First-principles data

## a-Ga-Zn-O (cation ratio Ga:Zn = 1:2), O vacancy with one H 2.1 Å away (charge 0; as H on metal; the missing O was bonded to 1 Ga and 3 Zn; the metals nearest to the vacant site are Ga at 1.7 Å, Zn at 2.1 Å, Zn at 2.4 Å, Zn at 2.4 Å and Zn at 3.3 Å)
r²SCAN results
remark: not checked against measurements; a learned potential made the glass; it may ionize in a larger cell; this form is never the stable one in HSE06
second-moment width √M$_{2}$ of the full In, Ga and H ESR hyperfine envelope: 111.9 mT
rms width of the whole ESR spectrum from In, Ga and H hyperfine coupling with the dominant nucleus omitted: 5.4 mT
normalized participation ratio of the spin density (~160-atom cell): 0.038

## amorphous In-Ga-Zn oxide (In:Ga:Zn = 10:1:1), O vacancy (charge +1; the missing O was bonded to 3 In; nearest metals In at 2.2 Å, In at 2.3 Å, In at 2.8 Å, Zn at 3.6 Å and In at 3.7 Å)
LAK on r2SCAN geometries results
remark: not checked against measurements; a learned potential made the glass; it may ionize in a larger cell; this form is never the stable one in HSE06
second-moment width √M$_{2}$ of the full In, Ga and H ESR hyperfine envelope: 310.4 mT
rms width of the whole ESR spectrum from In, Ga and H hyperfine coupling with the dominant nucleus omitted: 99.3 mT
normalized participation ratio of the spin density (~180-atom cell): 0.054

## amorphous In-Ga-Zn-O (In:Ga:Zn = 4:2:3), O vacancy with one H 3.1 Å away (charge 0; as H on metal; the missing O was bonded to 1 In, 1 Ga and 2 Zn; the metals nearest to the vacant site are Zn at 1.9 Å, In at 2.2 Å, In at 2.4 Å, Ga at 2.7 Å and Ga at 3.4 Å)
r²SCAN results
remark: not checked against measurements; a learned potential made the glass; it may ionize in a larger cell; this form is never the stable one in HSE06
second-moment width √M$_{2}$ of the full In, Ga and H ESR hyperfine envelope: 324.7 mT
rms width of the whole ESR spectrum from In, Ga and H hyperfine coupling with the dominant nucleus omitted: 33.2 mT
normalized participation ratio of the spin density (~170-atom cell): 0.061